formula & space group & method & result \\
\hline
Nb12InSn3 & Pmmm & r2SCAN & electrons per atom (filled shells, Sn 5s) 1.2; band centre from the Fermi level (filled shells, Sn 5s) -8.32 eV; electrons per atom (filled shells, Sn 5p) 2.8; band centre from the Fermi level (filled shells, Sn 5p) -3.18 eV \\
Sc4AuGeC2 & P-6m2 & r2SCAN & elastic constant (C11) 197 GPa; elastic constant (C12) 66.7 GPa; elastic constant (C13) 71.9 GPa; elastic constant (C33) 179 GPa; elastic constant (C44) 50.0 GPa \\
Pd₅Pt₄Ge₄ & I4/m & r2SCAN & absorption of a small sphere in water (400 to 700 nm) 18 μm²/μm³; absorption of a small sphere in water (700 to 1350 nm) 4.8 μm²/μm³ \\
Sc₄Pt₃Zn & R-3m & r2SCAN & states at the Fermi level per eV per atom of its element (Sc 3d) 0.64; states at the Fermi level per eV per atom of its element (Pt 5d) 0.28; states at the Fermi level per eV per atom of its element (Zn 3d) 0.009 \\